| Compound | Space group | System | Method | Work function Φ [eV] |
|---|---|---|---|---|
| Th5Bi3 | P63/mcm | (10-11) surface, ending in half a plane of Th over Bi, Th, ThBi, Th, Bi, 2 Th and Bi | r2SCAN+rVV10 | 3.28 |
| Al1 Co2 Sc1 Zr1(001) surface | Imm2 | outermost layer half a plane of Sc, subsurface Co2Al | r2SCAN | 3.29 |
| B4 Pt1 Rh4 Sr2(001) surface | Fmmm | outermost layer 2 B, subsurface Sr | r2SCAN | 2.07 |
| Co4 Fe3 Ga1(100) surface | P4/mmm | outermost layer Fe2Co2, subsurface FeCo2Ga | r2SCAN | 4.99 |
| Al1 In3 Ti4(100) surface | P4/mmm | outermost layer In2Al (out of In3Al), subsurface 4 Ti | r2SCAN | 4.21 |
| Co1 Ga1 Mn1(101) surface | I4mm | outermost layer Mn, subsurface Ga | r2SCAN | 3.87 |
| CuMg3O4 | Pm-3m | (110) surface, ending in Mg2O2 over CuMgO2 | r2SCAN | 3.29 |
| N4 Sc1 Ti3(201) surface | Cmmm | outermost layer N4 Sc1 Ti3, subsurface N4 Sc1 Ti3 | r2SCAN | 2.50 |
| B4 Ir4 Tb1(110) surface | P4_2/n | outermost layer Ir, subsurface B | r2SCAN | 4.54 |
| Fe5Al2Si | I4/mmm | (101) surface, ending in Fe over Si | r2SCAN | 4.02 |
| Cu1 Ga4 Pd1 Sr2(100) surface | Amm2 | outermost layer half a plane of Ga, subsurface Ga and SrCu | r2SCAN | 4.34 |
| Ce1 Ni4 Si1(001) surface | Cmmm | outermost layer CeNi2, subsurface Ni2Si | r2SCAN | 3.78 |